First-principles data

| Formula | Case | Method | Remark | Interlayer charge transfer (electrons moved from the lower to the upper layer) [×10¹² cm⁻²] |
|---|---|---|---|---|
| a parallel bilayer of WS2 in AbA BcB stacking | at -4% biaxial strain, sites lettered from the bottom, anions in capitals | r2SCAN+rVV10 | not checked against measurements | 1.17 |